Simulation summary

Formula	Symmetry	Method	Remark	Result
tetragonal Bi2 Dy1 F1 O4	No. 123	SevenNet-l3i5 (machine-learned potential)	-	elastic tensor component C11 174.1 GPa; elastic tensor component C12 86.85 GPa; elastic tensor component C13 25.16 GPa; elastic tensor component C33 113.3 GPa; elastic tensor component C44 -27.64 GPa
CaPt2Cd	Fm-3m	optB88-vdW	doubtful: the cell is unstable against strain in DFT	elastic tensor component C11 67.74 GPa; elastic tensor component C12 116.1 GPa; elastic tensor component C44 53.91 GPa